We ran PBEsol + transition-state theory with r2SCAN vibrations on an adatom of tungsten on the C11b WSi₂(112) surface with silicon as the topmost layer (terminating atoms displaced, lowest energy found at the periodicity of the truncated bulk) (remark: the same calculation in r2SCAN missed its lab check on pure metals' adatoms; its lowest form is W on Si's site plus Si adatom; a lower path may exist; may depend on the cell's size; this form of the face wouldn't be stable in equilibrium; may not be converged with the cell's size) and found that its log10 of the surface mass-transport diffusivity δD (cm³/s) at 100 °C across [111̄], stoichiometric crystal is -58.3, its log10 of the surface mass-transport diffusivity δD (cm³/s) at 300 °C across [111̄], stoichiometric crystal is -40.6 and its log10 of the surface mass-transport diffusivity δD (cm³/s) at 400 °C across [111̄], stoichiometric crystal is -35.7.